Calculated properties

Crystal	Space group	System	Functional	Remark	Result
trigonal HfZrNbTe6	#156	-1.6% biaxial strain in the (0001) plane	rVV10	without LO-TO splitting	highest Γ-point phonon frequency 229 cm-1
rhombohedral YPdAu4	#160	-	PBEsol	-	ΔH_f -0.5 eV per atom
hexagonal VNb5N6	#189	-	PET-OMat-S (machine-learned potential)	-	ΔH_f -1.1 eV per atom
tetragonal La4Zr4Bi3Pb	#107	-	PET-MAD-S 1.6 (machine-learned potential)	-	bulk modulus B_0 59 GPa
tetragonal ZrVGe	#139	-	PBEsol	-	ΔH_f -0.7 eV per atom
monoclinic Rb2BaThS4	#10	-	PBEsol	-	electron effective mass 0.71 m_e
monoclinic LaAuS2	#12	-	r2SCAN	-	static dielectric constant 13
Ga4Al2AsSb5	P3m1	-	PBEsol	-	softest optical mode frequency at q = 0 (negative if unstable) 29.69 cm-1
CaZn3Se4	R3m	-	PET-MAD-S 1.6+D3(BJ) (machine-learned potential)	-	cell volume per atom 25 A^3/atom
CdSbP	C2	+0.5% uniaxial strain along [100]	HSE06	-	computed energy band gap 0.8 eV
Pb4GeSn3	Cmm2	+3.6% uniaxial strain along [001], other dimensions held	PBEsol	-	density of states within about 0.2 eV of the Fermi energy 0.227 states/eV per atom; E_strained − E_unstrained 7.099 meV atom⁻¹; σ (uniaxial, tension positive) 1.620 GPa
hexagonal Sr3GaPO3	#194	-	SevenNet-0 (machine-learned potential)	-	cell volume per atom 23 A^3/atom
tetragonal V4NbC4	#87	-	HSE06	-	ΔH_f -0.6 eV per atom
ilmenite-type CuVO3	#148	-	r²SCAN+rVV10	-	computed energy band gap 0.7 eV
orthorhombic Hf2TiRu3Fe3Ge3	#44	-	HSE06	-	computed E_g^dir 1.362 eV
orthorhombic Ti2NbAl3	#65	-	HSE06	without LO-TO splitting	highest Γ-point phonon frequency 325 cm-1